Calculated properties

- Ga1 In1 O4 Zn1 (space group P2/m, monoclinic), complex formed by a W atom occupying an In lattice site and a Ga vacancy, Ga and Zn ordered in rows, charge +2, spin 1, on the In site with 6 O at a mean 2.19 Å, about C1 symmetry, nucleus: Zn with 4 O at 1.92 to 2.00 Å, 4.09 Å from the atom with the most spin: DFT-HSE06 (remark: the isotropic part lacks core polarization) principal ⁶⁷Zn hyperfine value (smallest in size) -10.4 MHz, principal ⁶⁷Zn hyperfine value (middle in size) -15.1 MHz, principal ⁶⁷Zn hyperfine value (largest in size) -15.7 MHz
- wurtzite ZnO (space group P63mc), As on Zn's site, charge +2, spin 1/2, about C3v symmetry, nucleus: Zn with 4 O at 1.96 to 1.99 Å, 5.63 Å from the atom with the most spin, mean of 3 alike: DFT-HSE06 (remark: this charge is never the stable one; the isotropic part lacks core polarization) principal ⁶⁷Zn hyperfine value (smallest in size) 0.67 MHz, principal ⁶⁷Zn hyperfine value (middle in size) 0.68 MHz, principal ⁶⁷Zn hyperfine value (largest in size) 0.86 MHz